Simulation summary

HfTiRuPtSb2 in Cc was studied in DFT-HSE06, where its calculated band gap equals 1.57 eV.
Ga3NP2 in P63mc (on the lattice of Al3NP2) was studied in r²SCANh, where its calculated band gap equals 0.20 eV.
Within DFT-HSE06, trigonal In$_{3}$Ti$_{2}$Hf in P$\bar{3}$m1 is found to have a calculated band gap of 0.00 eV.
Within r²SCAN+rVV10, CdGeBr6 in R-3 is found to have a calculated band gap of 0.93 eV.